Relaxed structures from a DFT study of N on O's site near the interface of amorphous Al2O3 on amorphous InGaZn4O7

They can include metastable forms and reference structures, such as a clean host or a free molecule. Learned potentials proposed many of the starting structures, and made any amorphous part.

A periodic cell (Al52Ga11In11NO154Zn44, charge +5), relaxed in r2SCAN:
273
Lattice="11 0 0 0 11 0 0 0 25.5228" pbc="T T T"
O 2.204 0.3 0.006
Zn 0.561 1.3 0.105
O 5.606 3.963 0.112
Zn 2.376 6.865 0.218
Al 10.666 4.582 0.308
O 8.549 7.629 0.277
Zn 10.549 7.877 0.342
Zn 5.078 8.602 0.313
Ga 6.68 0.472 0.457
In 7.363 5.699 0.461
O 7.032 9.7 0.592
O 3.218 8.786 0.747
Zn 8.648 2.319 1.335
O 3.03 5.56 1.416
O 5.99 7.136 1.362
O 4.002 1.864 1.638
O 10.434 1.549 1.801
O 7.757 4.016 1.974
O 6.894 1.367 2.085
O 10.786 4.51 2.138
O 0.88 7.576 2.09
In 7.697 8.412 2.114
In 5.693 3.156 2.177
Zn 4.491 6.448 2.37
Zn 1.391 5.691 2.51
Zn 2.408 8.85 2.54
Zn 10.685 10.856 2.682
Ga 3.083 0.922 2.936
O 9.533 9.322 2.977
O 1.677 10.658 2.953
Zn 0.372 2.737 3.109
O 4.885 4.773 3.334
O 8.24 6.744 3.264
In 9.004 4.729 3.513
Zn 10.636 7.761 3.528
O 3.824 7.855 3.586
Zn 6.317 0.471 3.697
O 6.963 9.531 3.733
O 4.386 10.875 3.737
O 2.187 2.37 3.766
O 5.335 2.32 4.406
O 2.01 5.438 4.412
Zn 5.195 8.949 4.437
Ga 8.686 10.016 4.611
O 10.235 3.311 4.686
In 3.437 3.789 4.674
O 10.338 0.089 4.79
Zn 5.79 5.645 4.803
O 1.073 8.475 4.836
O 10.067 6.334 4.945
Zn 1.233 10.46 4.939
Zn 2.671 7.26 5.042
O 7.596 4.827 5.141
Ga 8.138 6.941 5.141
O 7.698 0.474 5.335
Zn 4.386 0.659 5.568
O 6.351 7.289 5.597
In 0.392 4.845 5.67
Zn 9.537 1.58 5.835
In 6.582 3.085 5.92
O 8.876 8.578 5.869
O 2.541 0.258 6.151
O 4.822 4.474 6.162
O 5.017 9.785 6.226
In 10.82 8.128 6.462
O 1.811 3.574 6.572
O 3.428 7.535 6.816
Zn 6.663 10.78 6.849
Zn 1.563 1.65 6.969
O 5.549 1.532 7.131
O 8.26 2.488 7.142
O 0.477 6.299 7.312
Zn 5.67 8.16 7.281
Zn 3.128 9.603 7.252
O 10.756 1.35 7.53
Zn 4.358 5.687 7.539
O 1.055 9.206 7.716
O 8.624 5.817 8.111
Zn 2.082 7.122 8.182
Ga 1.969 3.931 8.423
O 6.707 9.571 8.379
Zn 4.205 1.281 8.537
Zn 9.853 2.757 8.503
O 7.066 4.426 8.523
N 8.315 4.667 8.471
Zn 7.009 2.171 8.62
Zn 0.183 10.713 8.567
O 5.431 6.783 8.729
O 2.534 2.213 8.837
O 2.945 5.355 8.826
O 3.853 10.399 8.929
Zn 10.531 5.889 8.962
O 0.243 4.047 9.245
O 9.537 10.274 9.623
In 8.075 8.805 9.712
O 5.732 1.495 9.903
O 2.487 7.791 9.945
O 8.588 2.257 10.032
Zn 6.352 5.748 10.121
Zn 5.575 10.321 10.056
Zn 4.373 7.37 10.213
O 1.127 0.088 10.255
O 10.558 7.14 10.355
O 7.655 7.057 10.574
Ga 8.631 0.527 10.74
In 2.771 9.804 10.709
In 2.125 1.815 10.933
O 7.278 10.332 11.148
Ga 1.181 7.338 11.169
O 3.695 3.25 11.347
O 6.559 4.046 11.28
Zn 0.37 4.452 11.309
O 4.69 8.963 11.26
Ga 5.356 2.512 11.383
Ga 8.332 3.55 11.389
Zn 10.778 10.096 11.436
O 9.515 4.895 11.656
O 3.533 0.474 11.759
Zn 9.1 6.974 11.839
O 4.981 6.178 11.873
O 1.219 8.941 12.041
O 0.713 2.754 12.115
Zn 3.455 4.987 12.051
O 1.639 5.785 12.077
O 9.747 0.561 12.153
O 9.431 8.793 12.554
Zn 6.457 5.441 12.95
O 8.404 2.621 12.977
Zn 4.811 7.963 12.966
Zn 7.774 9.695 13.016
O 5.655 1.66 13.074
Ga 10.219 2.057 13.183
Al 4.137 0.554 13.392
O 8.076 6.299 13.607
Zn 10.997 8.697 13.703
Zn 9.683 5.292 13.805
O 3.025 7.54 13.801
O 2.799 4.493 14.045
Al 1.933 6.136 14.042
O 6.434 8.405 14.042
Zn 1.623 2.689 14.137
O 0.148 6.756 14.12
Ga 7.059 2.381 14.212
Zn 4.366 3.233 14.25
O 0.3 1.211 14.326
O 3.238 1.681 14.294
O 10.525 3.715 14.342
O 6.194 4.096 14.343
O 4.266 9.99 14.281
O 7.216 10.77 14.548
O 1.28 9.639 14.823
Al 2.891 8.912 14.916
Al 7.619 7.394 15
Al 5.827 9.83 15.247
Al 0.398 0.013 15.541
O 7.828 1.921 15.8
O 1.676 5.953 15.847
O 9.169 7.82 15.804
O 9.728 10.424 15.893
Al 8.153 0.206 15.988
O 4.303 5.721 15.965
Al 0.058 6.793 15.98
Al 10.784 3.801 16.091
Al 2.912 4.523 16.15
Al 5.893 4.826 16.111
O 1.533 3.265 16.174
O 4.639 3.279 16.209
O 6.776 6.429 16.161
O 5.367 0.176 16.529
O 10.07 5.42 16.492
O 3.223 8.385 16.552
O 6.529 8.942 16.632
O 0.89 0.575 17.041
O 7.401 4.194 16.983
O 0.368 8.218 17.038
Al 9.772 9.006 16.979
Al 4.877 1.792 17.152
O 9.874 2.899 17.223
Al 3.603 6.535 17.442
Al 1.647 2.014 17.503
Al 7.981 2.566 17.559
Al 8.605 5.344 17.555
O 7.774 0.048 17.724
Al 6.478 7.481 17.768
Al 1.954 8.662 17.81
O 3.303 1.535 17.91
O 3.039 4.795 17.896
Al 6.131 10.274 17.971
O 6.206 2.352 18.224
O 5.117 6.501 18.393
O 7.847 6.623 18.509
O 2.48 7.226 18.615
O 9.497 9.451 18.661
O 2.239 10.056 18.804
O 1.122 2.974 18.875
O 5.942 8.816 18.998
O 8.823 1.923 19.097
Al 10.242 3.077 19.098
O 9.22 4.584 19.089
Al 3.35 0.354 19.238
O 5.118 0.151 19.295
Al 8.978 0.163 19.256
Al 2.528 4.212 19.459
Al 5.768 3.113 19.741
O 3.953 3.122 20.052
O 6.5 4.705 20.059
O 1.152 5.302 20.052
Al 8.22 5.629 20.142
Al 5.23 5.934 20.072
O 0.744 8.414 20.112
Al 10.016 8.521 20.06
O 10.699 0.249 20.252
Al 2.025 6.975 20.312
Al 1.21 10.144 20.398
O 9.337 7.016 20.455
Al 5.025 8.668 20.525
O 7.773 10.796 20.548
O 3.594 5.595 20.603
O 2.468 0.435 20.779
Al 6.126 0.356 20.852
O 10.571 3.017 20.934
O 3.301 8.36 20.95
O 5.871 7.197 21.146
O 5.884 2.069 21.155
Al 0.602 4.356 21.404
O 5.302 9.992 21.631
Al 10.765 1.415 21.667
O 9.55 9.184 21.661
Al 4.194 2.623 21.807
O 2.219 3.745 22.031
O 8.427 5.529 22.001
O 1.835 6.637 22.117
Al 9.05 7.28 22.186
Al 8.407 10.457 22.232
O 0.979 10.054 22.35
O 9.262 1.091 22.523
Al 3.301 5.353 22.471
Al 2.363 0.308 22.573
Al 2.965 8.091 22.716
O 3.958 1.15 22.788
O 4.696 4.076 22.755
O 6.85 0.309 22.979
O 1.075 1.604 22.961
O 10.838 4.781 22.969
Al 5.971 7.248 23.017
O 7.66 7.9 23.023
O 4.209 6.857 23.128
O 7.58 3.357 23.339
Al 9 4.541 23.294
O 10.436 7.482 23.305
Al 10.624 9.311 23.353
Al 5.085 10.562 23.359
Al 7.917 1.643 23.511
O 3.277 9.84 23.487
Al 0.826 6.349 23.63
Al 1.649 3.27 23.762
Al 6.051 4.181 23.858
O 8.966 9.911 23.922
O 2.314 5.109 24.077
O 6.498 5.852 24.063
O 5.79 8.866 24.076
O 1.926 7.871 24.198
Al 7.724 8.832 24.571
O 3.04 2.744 24.741
Al 2.13 9.556 24.995
O 5.079 0.391 25.068
O 0.415 3.16 25.125
O 9.061 4.727 25.085
O 0.302 9.55 25.09
O 8.033 1.471 25.244
O 0.381 6.128 25.426
Al 3.641 1.33 25.492
Zn 3.617 4.383 25.504

A periodic cell (Al52Ga11In11NO154Zn44, charge +3), relaxed in r2SCAN:
273
Lattice="11 0 0 0 11 0 0 0 25.5228" pbc="T T T"
Zn 3.581 4.393 0.004
O 5.58 3.962 0.124
Zn 0.543 1.308 0.167
Al 10.639 4.566 0.32
Zn 2.253 6.915 0.318
O 8.515 7.607 0.262
Zn 5.05 8.599 0.327
Zn 10.503 7.872 0.371
Ga 6.654 0.457 0.462
In 7.328 5.66 0.477
O 7 9.68 0.577
O 3.186 8.804 0.771
Zn 8.608 2.289 1.363
O 2.97 5.564 1.417
O 5.964 7.114 1.362
O 3.969 1.859 1.65
O 10.41 1.547 1.824
O 7.745 4.012 1.975
O 6.864 1.357 2.067
O 10.77 4.483 2.142
O 0.843 7.552 2.087
In 7.669 8.374 2.112
In 5.678 3.159 2.254
Zn 4.426 6.483 2.366
Zn 1.36 5.658 2.573
Zn 2.346 8.858 2.583
Zn 10.661 10.868 2.754
O 9.504 9.329 2.932
Ga 3.057 0.935 2.972
O 1.656 10.669 2.975
Zn 0.353 2.716 3.159
O 4.824 4.826 3.301
O 8.413 6.766 3.263
In 9.007 4.685 3.534
Zn 10.525 7.696 3.515
O 3.773 7.873 3.601
Zn 6.299 0.499 3.722
O 6.899 9.47 3.678
O 2.174 2.385 3.787
O 4.369 10.927 3.777
O 5.409 2.444 4.365
O 1.967 5.401 4.438
Zn 5.175 8.952 4.457
Ga 8.646 9.939 4.578
O 10.212 3.26 4.715
In 3.448 3.787 4.702
O 10.328 0.04 4.82
Zn 5.75 5.689 4.754
O 0.997 8.431 4.803
O 10.077 6.251 5.017
Zn 2.597 7.234 5.044
Zn 1.186 10.401 4.999
O 7.7 0.434 5.135
O 7.536 4.846 5.056
Ga 8.166 6.836 5.206
Zn 4.337 0.632 5.612
O 6.379 7.293 5.58
In 0.371 4.782 5.76
O 8.892 8.528 5.843
Zn 9.482 1.508 5.872
In 6.533 3.186 6.089
O 4.787 4.575 6.134
O 2.477 0.215 6.185
O 5.058 9.823 6.221
In 10.819 8.042 6.495
O 1.859 3.569 6.616
O 3.35 7.57 6.792
Zn 6.796 0.13 6.897
O 5.289 1.607 7.018
Zn 1.574 1.659 7.017
O 7.959 1.887 7.16
Zn 5.847 8.363 7.229
O 0.6 6.269 7.348
Zn 3.159 9.575 7.255
Zn 4.378 5.858 7.466
O 10.741 1.448 7.561
N 8.661 4.366 7.685
O 1.008 9.2 7.731
O 8.841 5.77 7.974
O 7.224 4.197 8.145
Zn 2.132 7.114 8.267
O 6.814 9.77 8.358
Zn 4.196 1.281 8.548
Zn 9.861 2.927 8.47
Ga 2.069 3.968 8.466
Zn 0.21 10.765 8.539
O 5.558 6.945 8.565
Zn 7.063 2.321 8.821
O 2.544 2.224 8.892
O 3.111 5.351 8.851
O 3.893 10.386 8.92
Zn 10.501 5.868 8.961
Zn 7.139 5.958 9.052
O 0.391 4.098 9.343
In 8.119 8.942 9.717
O 9.618 10.343 9.671
O 5.715 1.507 9.921
O 2.668 7.717 10.014
Zn 5.63 10.37 10.044
O 8.68 2.307 10.096
O 1.208 0.046 10.229
Zn 4.696 7.255 10.266
O 10.658 7.118 10.371
O 7.664 7.141 10.471
In 2.87 9.75 10.693
Ga 8.724 0.593 10.8
In 2.128 1.785 10.956
Ga 1.282 7.313 11.17
O 4.82 8.966 11.241
O 7.341 10.418 11.182
O 6.566 3.981 11.333
Zn 0.405 4.448 11.322
Ga 5.377 2.518 11.417
Ga 8.335 3.586 11.426
Zn 10.853 10.082 11.399
O 3.689 3.208 11.477
O 9.538 4.92 11.669
Zn 9.124 6.985 11.746
O 3.53 0.437 11.796
Zn 3.473 5.005 11.973
O 4.916 6.236 11.984
O 1.273 8.923 12.039
O 1.667 5.772 12.139
O 9.857 0.546 12.201
O 0.749 2.753 12.171
O 9.444 8.779 12.536
Zn 6.472 5.433 12.783
O 8.432 2.591 12.992
Zn 4.795 7.982 12.984
Zn 7.796 9.693 13.019
O 5.658 1.648 13.12
Ga 10.245 2.072 13.215
Al 4.14 0.555 13.418
O 8.06 6.301 13.558
Zn 0.028 8.691 13.665
Zn 9.696 5.339 13.763
O 3.011 7.561 13.842
Zn 1.649 2.701 14.146
O 2.794 4.483 14.13
Al 1.956 6.134 14.065
O 6.438 8.414 14.056
Ga 7.065 2.423 14.212
Zn 4.372 3.243 14.2
O 0.164 6.765 14.152
O 3.246 1.67 14.342
O 6.202 4.127 14.319
O 4.265 9.987 14.303
O 0.281 1.281 14.436
O 10.508 3.764 14.351
O 7.233 10.749 14.567
O 1.267 9.663 14.829
Al 2.878 8.932 14.938
Al 7.617 7.365 14.958
Al 5.833 9.822 15.245
Al 0.389 0.02 15.575
O 7.807 1.927 15.811
O 9.136 7.826 15.803
O 1.7 5.98 15.889
O 9.72 10.437 15.922
Al 8.145 0.217 15.997
O 4.311 5.737 15.982
Al 0.075 6.792 15.996
Al 10.772 3.813 16.091
Al 2.93 4.509 16.14
Al 5.894 4.839 16.07
O 1.515 3.276 16.201
O 4.633 3.292 16.188
O 6.793 6.435 16.167
O 5.357 0.19 16.529
O 10.076 5.436 16.529
O 3.2 8.404 16.576
O 6.46 8.944 16.661
O 7.388 4.202 16.976
O 0.347 8.227 17.049
Al 9.745 9.001 16.976
O 0.886 0.559 17.088
Al 4.861 1.805 17.129
O 9.862 2.905 17.225
Al 3.568 6.533 17.436
Al 1.63 2.019 17.508
Al 8.58 5.364 17.547
Al 7.964 2.581 17.555
O 7.753 0.034 17.73
Al 6.452 7.487 17.771
Al 1.932 8.663 17.825
O 3.292 1.542 17.909
O 3.041 4.781 17.902
Al 6.099 10.273 17.971
O 6.186 2.356 18.219
O 5.079 6.532 18.408
O 7.814 6.622 18.526
O 2.444 7.215 18.62
O 9.474 9.441 18.665
O 2.232 10.048 18.826
O 1.105 2.969 18.891
O 5.942 8.826 19.026
O 8.804 1.918 19.088
Al 10.22 3.078 19.093
O 9.186 4.58 19.085
Al 8.95 0.155 19.25
Al 3.33 0.364 19.241
O 5.095 0.154 19.303
Al 2.509 4.209 19.46
Al 5.741 3.106 19.736
O 3.929 3.11 20.057
O 6.469 4.7 20.056
O 1.128 5.297 20.058
Al 8.192 5.625 20.14
Al 5.201 5.933 20.069
O 0.724 8.413 20.121
Al 9.996 8.514 20.062
O 10.676 0.243 20.254
Al 2.006 6.969 20.32
Al 1.189 10.144 20.405
O 9.324 7.005 20.456
Al 5.008 8.659 20.534
O 3.569 5.584 20.606
O 7.754 10.798 20.553
O 2.444 0.438 20.785
Al 6.104 0.349 20.856
O 10.54 3.012 20.931
O 3.285 8.346 20.962
O 5.865 2.064 21.153
O 5.849 7.184 21.152
Al 0.578 4.344 21.407
O 5.28 9.986 21.637
Al 10.742 1.411 21.667
O 9.524 9.177 21.659
Al 4.174 2.614 21.809
O 2.197 3.733 22.026
O 8.399 5.521 21.998
O 1.815 6.631 22.123
Al 9.03 7.272 22.186
Al 8.387 10.45 22.236
O 0.951 10.054 22.355
O 9.24 1.084 22.526
Al 3.275 5.337 22.479
Al 2.337 0.306 22.582
Al 2.95 8.071 22.731
O 3.938 1.14 22.784
O 4.674 4.064 22.756
O 6.828 0.301 22.982
O 1.054 1.605 22.95
O 10.806 4.772 22.963
Al 5.949 7.23 23.023
O 7.636 7.894 23.018
O 4.19 6.832 23.128
O 7.55 3.346 23.342
Al 8.969 4.536 23.297
O 10.422 7.472 23.293
Al 10.604 9.298 23.361
Al 5.059 10.55 23.366
Al 7.896 1.633 23.521
O 3.251 9.828 23.487
Al 0.811 6.335 23.642
Al 1.633 3.261 23.769
Al 6.02 4.168 23.875
O 8.943 9.896 23.921
O 2.276 5.087 24.071
O 6.487 5.836 24.06
O 5.753 8.846 24.074
O 1.917 7.852 24.215
Al 7.697 8.817 24.573
O 3.032 2.743 24.742
Al 2.106 9.55 25.001
O 5.049 0.382 25.068
O 0.398 3.152 25.128
O 9.037 4.709 25.085
O 0.279 9.524 25.091
O 8.019 1.449 25.246
O 0.331 6.119 25.421
O 2.171 0.304 25.501
Al 3.618 1.33 25.512

A periodic cell (Al52Ga11In11NO154Zn44, charge +5), relaxed in HSE06:
273
Lattice="11 0 0 0 11 0 0 0 25.5228" pbc="T T T"
Zn 0.56 1.359 0.049
O 5.6 4.001 0.042
O 8.465 7.631 0.209
Al 10.658 4.62 0.307
Zn 5.059 8.557 0.296
Ga 6.648 0.48 0.43
In 7.327 5.681 0.406
Zn 2.208 7.032 0.457
O 7.02 9.715 0.587
O 3.231 8.876 0.749
Zn 8.638 2.336 1.289
O 5.986 7.111 1.338
O 3.052 5.571 1.391
O 3.995 1.882 1.577
O 10.42 1.569 1.75
O 7.763 4.03 1.889
O 6.823 1.383 2.066
In 5.679 3.186 2.053
O 10.777 4.536 2.133
In 7.709 8.382 2.064
O 1.143 7.537 2.205
Zn 4.534 6.352 2.405
Zn 1.462 5.613 2.573
Zn 2.617 8.947 2.618
Zn 10.693 10.852 2.566
Ga 3.066 0.961 2.877
O 9.548 9.321 2.947
O 1.645 10.688 2.925
Zn 0.362 2.753 3.08
O 4.934 4.662 3.342
O 8.148 6.696 3.259
In 8.961 4.713 3.503
Zn 10.789 7.865 3.475
O 4.288 10.727 3.548
Zn 6.178 0.342 3.561
O 3.915 7.774 3.629
O 2.174 2.389 3.718
O 7.006 9.455 3.715
O 2.038 5.415 4.468
Zn 5.309 8.777 4.488
O 5.04 2.115 4.551
Ga 8.683 10.154 4.55
O 10.286 0.204 4.716
O 10.293 3.376 4.677
In 3.468 3.727 4.71
Zn 5.95 5.424 4.917
O 1.098 8.518 4.879
Zn 1.176 10.509 4.892
O 7.532 4.313 4.956
O 10.021 6.422 4.963
Ga 8.208 7.211 5.039
Zn 2.698 7.25 5.056
O 7.508 0.525 5.213
Zn 4.284 0.483 5.438
O 6.466 7.168 5.639
In 0.394 4.885 5.674
In 6.678 2.646 5.784
O 8.923 8.758 5.837
Zn 9.711 1.693 5.863
O 2.5 0.193 6.152
O 4.786 4.44 6.177
O 5.033 9.743 6.173
In 10.823 8.132 6.459
O 1.757 3.566 6.612
O 3.439 7.555 6.843
Zn 6.632 10.731 6.856
Zn 1.654 1.641 7.027
O 8.358 2.339 7.162
O 5.678 1.473 7.27
O 0.458 6.302 7.306
Zn 5.66 8.085 7.305
Zn 3.099 9.577 7.285
O 10.849 1.317 7.559
Zn 4.339 5.602 7.571
O 1.026 9.151 7.766
O 8.617 5.809 8.137
Zn 2.081 7.119 8.198
Ga 1.939 3.92 8.445
N 8.346 4.638 8.401
O 6.697 9.499 8.373
Zn 9.874 2.698 8.524
O 7.13 4.374 8.536
Zn 4.25 1.28 8.575
Zn 7.029 2.176 8.641
Zn 0.188 10.681 8.601
O 2.899 5.352 8.841
O 5.409 6.717 8.752
O 2.578 2.227 8.874
O 3.851 10.395 8.937
Zn 10.533 5.869 8.964
O 0.233 4.028 9.282
O 9.53 10.26 9.648
In 8.056 8.815 9.735
O 5.747 1.48 9.977
O 2.499 7.79 9.969
O 8.595 2.25 10.067
Zn 6.395 5.736 10.119
Zn 5.571 10.332 10.089
Zn 4.38 7.35 10.238
O 1.148 0.083 10.279
O 10.592 7.083 10.387
O 7.673 7.065 10.582
In 2.779 9.797 10.725
Ga 8.638 0.522 10.763
In 2.14 1.806 10.961
Ga 1.202 7.328 11.192
O 7.29 10.323 11.161
O 6.57 4.042 11.304
Zn 0.366 4.45 11.344
O 4.691 8.96 11.266
Ga 5.362 2.513 11.425
O 3.7 3.239 11.407
Ga 8.335 3.533 11.424
Zn 10.786 10.09 11.45
O 9.51 4.878 11.701
O 3.524 0.46 11.795
Zn 9.113 6.973 11.848
O 4.983 6.181 11.904
O 0.725 2.743 12.134
Zn 3.459 4.987 12.086
O 1.647 5.784 12.116
O 1.226 8.934 12.053
O 9.76 0.562 12.164
O 9.447 8.792 12.572
O 8.408 2.603 13.008
Zn 6.465 5.443 12.97
Zn 4.806 7.972 12.981
Zn 7.79 9.688 13.037
O 5.647 1.669 13.121
Ga 10.228 2.05 13.199
Al 4.13 0.559 13.422
O 8.077 6.309 13.631
Zn 0.018 8.694 13.72
Zn 9.683 5.299 13.839
O 3.022 7.552 13.829
O 2.801 4.501 14.088
Al 1.938 6.144 14.072
O 0.154 6.759 14.15
O 6.436 8.411 14.059
Ga 7.061 2.391 14.241
Zn 1.618 2.69 14.167
O 3.23 1.68 14.321
Zn 4.361 3.227 14.285
O 4.269 9.995 14.306
O 0.293 1.214 14.356
O 10.527 3.716 14.362
O 6.194 4.098 14.364
O 7.229 10.767 14.568
Al 2.89 8.922 14.94
O 1.283 9.654 14.854
Al 7.617 7.401 15.018
Al 5.836 9.836 15.255
Al 0.399 0.025 15.572
O 7.821 1.92 15.827
O 9.161 7.83 15.824
O 1.681 5.972 15.876
O 9.728 10.436 15.918
Al 8.149 0.209 16.01
O 4.304 5.728 15.977
Al 0.062 6.8 16.002
Al 10.784 3.814 16.105
Al 5.887 4.831 16.126
O 1.529 3.284 16.196
O 4.647 3.288 16.236
Al 2.91 4.537 16.161
O 6.777 6.434 16.178
O 5.374 0.188 16.539
O 10.065 5.432 16.499
O 3.217 8.39 16.571
O 6.525 8.947 16.641
O 7.397 4.203 16.993
Al 9.768 9.014 16.989
O 0.882 0.606 17.066
O 0.362 8.226 17.054
Al 4.883 1.799 17.173
O 9.867 2.925 17.238
Al 3.593 6.548 17.442
Al 1.645 2.039 17.523
Al 7.978 2.582 17.57
Al 8.597 5.355 17.56
O 7.771 0.044 17.74
Al 6.472 7.489 17.773
Al 1.948 8.668 17.822
O 3.3 1.546 17.915
O 3.036 4.811 17.904
Al 6.128 10.278 17.971
O 6.21 2.363 18.242
O 5.109 6.515 18.392
O 7.839 6.631 18.519
O 2.478 7.238 18.623
O 9.496 9.464 18.667
O 2.238 10.069 18.803
O 1.115 3.001 18.89
O 5.931 8.827 18.996
O 8.821 1.931 19.094
Al 10.232 3.094 19.098
O 9.211 4.602 19.096
Al 3.348 0.363 19.232
O 5.113 0.16 19.289
Al 8.971 0.173 19.253
Al 2.525 4.24 19.467
Al 5.763 3.13 19.75
O 3.953 3.146 20.041
O 6.493 4.72 20.068
O 1.149 5.332 20.057
Al 8.215 5.654 20.139
Al 5.222 5.946 20.062
O 0.746 8.441 20.107
Al 10.023 8.54 20.058
O 10.69 0.267 20.242
Al 2.03 7 20.316
Al 1.206 10.172 20.383
O 9.332 7.045 20.457
Al 5.014 8.68 20.517
O 7.766 10.805 20.545
O 3.586 5.613 20.595
Al 6.117 0.367 20.841
O 2.461 0.462 20.766
O 10.552 3.034 20.934
O 3.301 8.373 20.955
O 5.864 7.211 21.125
O 5.861 2.074 21.156
Al 0.596 4.367 21.387
O 5.293 10.007 21.62
Al 10.753 1.429 21.654
O 9.564 9.206 21.662
Al 4.159 2.639 21.79
O 2.218 3.745 21.99
O 8.439 5.554 21.995
O 1.836 6.677 22.114
Al 9.05 7.299 22.185
Al 8.39 10.462 22.223
O 0.97 10.098 22.323
Al 3.295 5.367 22.446
O 9.257 1.088 22.519
Al 2.346 0.333 22.56
O 4.684 4.087 22.726
Al 2.975 8.091 22.727
O 3.935 1.169 22.784
O 1.055 1.632 22.948
O 6.842 0.313 22.966
O 10.847 4.802 22.951
Al 5.968 7.258 22.979
O 7.645 7.946 22.975
O 4.217 6.854 23.106
O 7.595 3.37 23.315
Al 9.017 4.556 23.275
O 10.442 7.509 23.324
Al 10.62 9.366 23.296
Al 5.062 10.576 23.339
Al 7.905 1.651 23.49
O 3.262 9.85 23.464
Al 0.883 6.359 23.644
Al 1.632 3.309 23.731
Al 6.056 4.198 23.795
O 8.95 9.915 23.913
O 2.285 5.111 24.025
O 6.514 5.863 24.001
O 5.774 8.871 24.063
O 1.963 7.86 24.234
Al 7.66 8.868 24.532
O 3.018 2.783 24.714
O 5.063 0.411 25.029
O 0.295 9.561 25.034
Al 2.128 9.576 24.975
O 0.403 3.213 25.102
O 9.068 4.772 25.055
O 7.993 1.481 25.222
Al 3.623 1.357 25.428
Zn 3.581 4.458 25.438
O 0.361 6.173 25.435
O 2.181 0.332 25.467
Zn 10.387 7.874 25.52
